Computed values

Calculations on Sc₂BiO₄Br (space group P4/mmm, no. 123) with r2SCAN (remark: doubtful: it includes the strain energy of another functional's geometry) yield a formation energy per atom of -2.64 eV atom⁻¹.

Calculations on bismuth substituting for selenium in tantalum(IV) selenide (TaSe₂) (space group P6₃/mmc, no. 194) (1 in 16) with optB88-vdW yield a DOS within ~0.4 eV of EF of 0.637 states/eV per atom.

Calculations on a neutral nitrogen vacancy (next to 2 In and 2 Sc) in InSc₂AlN₄ (space group P4̄m2, no. 115) (32-atom cell) with r2SCAN yield a mean radial shift ⟨Δr⟩ of the defect's first neighbours (negative if inward) of -0.109 Å and a maximum change in position of a host atom of 0.162 Å.

With r2SCAN, we obtain for the (010) surface of Pd₂GeSi (space group P2₁/m, no. 11) (3.5 Å film) a WF of 4.71 eV.

Calculations on the (112̄0) surface of CdSiNSb (space group P3m1, no. 156) (3.9 Å film) with LDA yield a calculated electronic band gap of 1.68 eV.

Calculations on auricupride (Cu₃Au) with WC yield a DOS within ~0.2 eV of EF of 0.285 states/eV per atom and a mean Fermi velocity ⟨vF⟩ of 8.925 10⁵ m/s.

Experimentally, bulk CdTe (F-43m) has a band gap of 1.45 eV (298 K). Calculations on the (110) surface of cadmium(II) telluride (CdTe) (11.5 Å film) with HSE06@PBE yield a calculated electronic band gap of 2.02 eV.

Calculations on Pt₃PdGeSi₃ (space group Pm, no. 6) with LDA yield a DOS within ~0.4 eV of EF of 0.269 states/eV per atom.

With PBE+D3(BJ), we obtain for a neutral W vacancy (site 2 of 2) in TaW2MoSe8 (space group Pmm2) (24-atom cell) a DOS within ~0.4 eV of EF of 0.611 states/eV per atom.

Calculations on neutral nitrogen at an interstitial site in Cs₂CuF₆ (space group Fm3̄m, no. 225) (36-atom cell) with PBEsol yield a DOS spin polarization near EF of 5.59 %, a net spin magnetization integrated over the cell of 2.276 μ_B and a largest atomic spin magnetic moment of 0.799 μ_B.

As measured, bulk SiO2 (quartz, P3121) has a band gap of 9.0 eV (approximate). With PBEsol, we obtain for the (0001) surface of α-quartz SiO2 (space group P3121) (5.4 Å film) a calculated electronic band gap of 3.54 eV.

With PBEsol, we obtain for SnGe (space group I-4m2) a volume per atom of 28.6 Å³ per atom.

Calculations on a substitutional boron impurity in elemental silicon (Si) (1 in 54) with WC (remark: doubtful: it includes the strain energy of another functional's geometry) yield an energy of substitution of 0.76 eV.

With PBE+D3(BJ), we obtain for CdI2-type hafnium(IV) sulfide an electron effective mass of 0.55 m_e.

With GLLB-SC, we obtain for Mg₆SeS₅ (space group P31m, no. 157) a harmonic mean of the directional hole effective masses of 0.794 m_e.

With PBE+D3(BJ), we obtain for phosphorus substituting for sulfur (site 5 of 5) in Sn₄S₅Se₃ (space group P1, no. 1) (1 in 10) an energy of substitution of 2.12 eV.

With r²SCAN+SOC, we obtain for a neutral nitrogen vacancy (next to 5 Nb and 1 Ta) in HfTaNb₄N₆ (space group Pm, no. 6) (24-atom cell) a DOS within ~0.4 eV of EF of 0.310 states/eV per atom.

Calculations on the (001) surface of SrMgO₂ (space group Pnma, no. 62) (5.4 Å film) with SevenNet-l3i5 (machine-learned potential) yield an E_surf of 0.99 J/m2.

With r2SCAN, we obtain for WAu (space group Pm3̄m, no. 221) a DOS within ~0.4 eV of EF of 1.079 states/eV per atom and a ΔH_mix from the Im3̄m end members Au and W of 878.1 meV per atom.

With PBEsol, we obtain for BaTeS2 (space group P-421m) a Hill-averaged shear modulus GH of 31.17 GPa, a modulus of elasticity (Hill average) of 74.70 GPa, an elastic stiffness c11 of 80.45 GPa, an elastic stiffness c12 of 33.39 GPa, an elastic stiffness c13 of 19.32 GPa and an elastic stiffness c33 of 69.91 GPa.

With MACE-MPA-0 (machine-learned potential), we obtain for phosphorus substituting for silicon (site 5 of 6) in MoSi₃C₄ (space group Cm, no. 8) (1 in 12) an energy of substitution of 1.21 eV.

Calculations on P substituting for C in ZrNbCN (space group P4/mmm) (under +3.6% of biaxial strain in the (001) plane (on the ordered crystal's own axes), 1 in 8) with PBEsol yield a DOS within ~0.4 eV of EF of 0.372 states/eV per atom.

Calculations on MgNiO₂ (space group R3̄m, no. 166) with PBEsol yield a lattice parameter a of 2.982 Å, a length of lattice vector c of 14.19 Å, a ρ_calc of 5.241 g/cm3, a nearest-neighbor distance averaged over all atoms of 2.089 Å and a shortest interatomic distance of 2.089 Å.

Calculations on a neutral aluminum-on-antimony antisite in InAlSb₂ (space group P4̄m2, no. 115) (32-atom cell) with PBEsol yield a calculated widest band gap in the vicinity of the Fermi level of 0.351 eV and a calculated ε(lowest unoccupied) − ε(highest occupied) of 0.000 eV.

With PBEsol, we obtain for the (100) surface of NaGeNO (space group Pca2₁, no. 29) (14.0 Å film) a nearest-neighbor distance averaged over all atoms of 1.898 Å, a distance between the top and bottom atomic planes of the slab of 12.48 Å and a shortest interatomic distance of 1.726 Å.

Calculations on GeSb2SeTe3 (space group R3m) with LDA+SOC yield a calculated electronic band gap of 0.00 eV.

With SevenNet-0 (machine-learned potential), we obtain for MgZnGe₂O₆ (space group R3, no. 146) a Hill-averaged shear modulus GH of 65.89 GPa, a modulus of elasticity (Hill average) of 174.3 GPa, an elastic stiffness c11 of 316.7 GPa, an elastic stiffness c12 of 140.4 GPa, an elastic stiffness c13 of 85.06 GPa and an elastic stiffness c33 of 246.6 GPa.

Calculations on hafnium zirconate (HfZrO₄) (space group Pc, no. 7) with RPBE yield a volume per atom of 12.2 Å³ per atom.

Calculations on GeSi₅ (space group Imm2, no. 44) with PBE yield a volume per atom of 21.0 Å³ per atom.

Calculations on MgPt₃N₃F₃ (space group Pm, no. 6) with PET-MAD-S 1.6 (machine-learned potential) yield a formation energy per atom of -0.56 eV atom⁻¹.

Calculations on a 2D sheet of boron nitride (BN) with HSE06@PBE yield an E_vac − E_VBM of 6.64 eV.

With HSE03, we obtain for ScAlGa₆O₁₂ (space group P1, no. 1) a calculated electronic band gap of 4.00 eV.